Simulation summary

formula; space group; functional; result
Sn2SSe3; Cm, no. 8; PET-OMat-S+D3(BJ) (machine-learned potential); bulk modulus B_0 37 GPa
Mo3GeSi5; Cm; PBEsol; average nearest-neighbor distance around Mo (CN = 10) 2.622 Å